Formula, Space group, System, Method, Result
FeCo7, Fm-3m, -, r²SCAN+rVV10, largest atomic moment 2.91 μB; magnetisation 2.07 T; size of the spin polarisation at Fermi level 59 %; lead of parallel spins over the best other order 162 meV per magnetic atom
triclinic Hf15PtC8N8, "P1, No. 1", (001) slab, DFT-r2SCAN, surface energy 1.99 J/m2